At the harmonic transition-state theory on RPBE//rev-vdW-DF2 level, the formation of Cl* and H* from HCl* on the Si-terminated (021) plane of C49-type TiSi$_{2}$ (axis convention a < c < b) shows a decadic logarithm of the forward rate coefficient in s⁻¹ at 200 °C of 10.4, a decadic logarithm of the forward rate coefficient in s⁻¹ at 300 °C of 10.6, a decadic logarithm of the forward rate coefficient in s⁻¹ at 400 °C of 10.8, a lg(k$_{rev}$/s⁻¹) at 300 °C, site-normalised, unit coverages of 0.7 and a base-10 logarithm of the reactive sticking coefficient at 300 °C of -3.7. At the harmonic transition-state theory on optB88-vdW//rev-vdW-DF2 level, the reaction Rh(acac)* → Rh(CH3C(O)CHC(CH2)O)* + H* on Rh(111) (acac: acetylacetonate) (remark: the same calculation in rev-vdW-DF2 missed its lab check on barriers) shows a decadic logarithm of the forward rate coefficient in s⁻¹ at 200 °C of 8.8, a decadic logarithm of the forward rate coefficient in s⁻¹ at 300 °C of 9.4, a decadic logarithm of the forward rate coefficient in s⁻¹ at 400 °C of 9.8 and a lg(k$_{rev}$/s⁻¹) at 300 °C, site-normalised, unit coverages of 5.5. At the harmonic transition-state theory on r²SCAN+rVV10//rev-vdW-DF2 level, the reaction step from MoO$_{2}$I$_{2}$* and BH$_{2}$* to MoO$_{2}$I* and BH$_{2}$I* on the Mo(321) facet (remark: the same calculation in rev-vdW-DF2 missed its lab check on barriers; only an estimate, as no saddle converged) shows a base-10 logarithm of the per-site forward rate constant in s⁻¹ at 200 °C and unit coverages of -6.1, a base-10 logarithm of the per-site forward rate constant in s⁻¹ at 300 °C and unit coverages of -3.0, a base-10 logarithm of the per-site forward rate constant in s⁻¹ at 400 °C and unit coverages of -0.8 and a lg(k$_{rev}$/s⁻¹) at 300 °C, site-normalised, unit coverages of 8.9. According to harmonic transition-state theory on RPBE//rev-vdW-DF2, the dissociation of adsorbed SiCl$_{2}$SiCl$_{3}$ into adsorbed SiCl$_{3}$ and SiCl$_{2}$ on the Si-terminated CoSi$_{2}$(111) surface has a decadic logarithm of the forward rate coefficient in s⁻¹ at 200 °C of 5.7, a decadic logarithm of the forward rate coefficient in s⁻¹ at 300 °C of 6.9, a decadic logarithm of the forward rate coefficient in s⁻¹ at 400 °C of 7.7 and a lg(k$_{rev}$/s⁻¹) at 300 °C, site-normalised, unit coverages of 1.3.